When LiAs5O12 (P-31m, No. 162) is calculated with HSE06 hybrid DFT, the formation energy from the elements is -1.2 eV atom⁻¹.
When VReGa8 (Pm-3m) is calculated with r2SCAN meta-GGA, the atomic volume is 19 Å³/atom.
We ran r2SCAN meta-GGA on CaSn2P2 (R-3m, No. 166) and found that its formation energy from the elements is -0.6 eV atom⁻¹.
We ran r2SCAN meta-GGA on SrCu2ZnOSe2 (C2) (no spin) and found that its mass density is 6.11 g/cm³ and its E_coh per atom is 3.85 eV atom⁻¹.